Calculated properties

formula & symmetry & functional & density of states within about 0.2 eV of the Fermi energy [states/eV per atom] \\
\hline
tetragonal Nb$_{3}$Ga$_{2}$ & P4/mbm, no. 127 & DFT (PBEsol) & 0.412 \\